DFT results

r2SCAN + transition-state theory with a kT/h prefactor predicts that a Si_3≡C• defect near the interface of SiO2 on the polar faces of 4H-SiC (0.8 Å into the 4H-SiC from interface 2, the C face, (000-1), of 4H-SiC against SiO2, total charge 0, reaction: C-H → bare C + H in a nearby bond) (remark: one path at one site in one model; the same calculation in HSE06 missed its lab check) has a log10 of the ZPE-corrected forward rate constant in s⁻¹ at 125 °C of -30.5 and a log10 of the ZPE-corrected forward rate constant in s⁻¹ at 400 °C of -12.5.
HSE06-D3(BJ)//r2SCAN+rVV10 predicts that the etch step (*O)2SiF2 + HCl(g) + H2O(g) → (*O)SiClF2 + *OH + H2O(g) (HCl breaking the Si-O back bond, with H2O as the proton's relay) on α-quartz SiO2(0001) with 9.7 geminal silanols per nm² (1.44 nm² cell) (remark: not checked against measurements; a better way to the gas may need less) has a desorption energy of the gas-phase product of 0.56 eV.